DFT results

At the DFT (PBE) level, the (001) face of B31 NiSi (film 5.6 angstroms in thickness) shows a mean nearest-neighbour (NN) spacing of 2.251 Å, a slab thickness between the outermost nuclei of 4.047 Å and a shortest interatomic distance of 2.230 Å.